According to DFT (PBEsol), Y₂Nb₂CSi₂ (C2/m, no. 12) has an atomic volume of 18.2 Å^3/atom.